First-principles data

| crystal | case | method | result |
|---|---|---|---|
| product complex of the gas-phase reaction Hf(MeCp)2(CH3)2 + SiH(NH2)3 → HfH(MeCp)2(CH3) + Si(CH3)(NH2)3 | singlet; second reactant: a molecular model of a hydride on nitride; surface modeled: silicon nitride | ωB97X-D3(BJ) | r_Hf–C (bond cleaved in the reaction) 4.29 Å; Hf-C Mayer bond order (bond broken by the reaction) 0.00; r_Si–H (bond cleaved in the reaction) 2.74 Å; Si-H Mayer bond order (bond broken by the reaction) 0.05; r(Hf–H) for the bond made in the reaction 1.87 Å; Hf-H MBO (bond formed on reaction) 0.90 |
| gas-phase ligand exchange Hf(N(CH3)2)3Cp + Al(CH3)3 → Hf(N(CH3)2)2(CH3)Cp + Al(N(CH3)2)(CH3)2 | - | ωB97X-D3(BJ) | length of the newly formed Hf–C bond in the first product 2.26 Å; Mayer bond order (MBO) of the newly formed Hf–C bond in the first product 1.06; Hirshfeld charge q(Hf) in the first product 0.61 e; length of the newly formed Al–N bond in the second product 1.78 Å; BO_Mayer(Al–N) of the new bond in product 2 1.14; partial atomic charge of aluminum in the second product (Hirshfeld method) 0.57 e |